PBEsol on HSE06 geometries predicts that F<sub>i</sub>–F<sub>O</sub> in monoclinic hafnium(IV) oxide (P2<sub>1</sub>/c, monoclinic) (charge -1, spin 1/2, on the O site with 3 Hf at a mean 2.08 Å, about C1 symmetry, nucleus: Hf with 7 O at 2.07 to 2.30 Å, 3.27 Å from the atom with the most spin) (remark: hardly checked against measurements for such a metal; the orbital term is left out, and may be large; the isotropic part lacks core polarization) has a ¹⁷⁷Hf Fermi contact hyperfine interaction of -6.08 MHz and a ¹⁷⁷Hf dipolar HFC A<sub>dip</sub> (A∥ = A<sub>iso</sub> + 2A_dip) of 5.01 MHz.